NiMg<sub>14</sub>La (Amm2) was studied in r2SCAN, where its La 5d PDOS at E<sub>F</sub> (states/eV/La atom) equals 1.56, its La 4f PDOS at E<sub>F</sub> (states/eV/La atom) equals 0.075 and its Ni 3d PDOS at E<sub>F</sub> (states/eV/Ni atom) equals 0.47.

Within r2SCAN, Cu2Ag2Au7 (Imm2) is found to have a (ρλ)_max (worst transport axis) of 12.6 ×10⁻¹⁶ Ω m².

Sr2ZnPtO6 (P21/c) was studied in r2SCAN, where its J<sub>s</sub> equals 0.19 T and its spin polarisation P(E<sub>F</sub>) equals -99 %.

Na3MgHP2O8 (P-1) was studied in r2SCAN, where its Bader volume averaged over Na sites equals 8.3 Å^3, its Bader volume averaged over Mg sites equals 4.7 Å^3, its Bader volume averaged over H sites equals 1.1 Å^3, its Bader volume averaged over P sites equals 2.8 Å^3 and its Bader volume averaged over O sites equals 15.7 Å^3.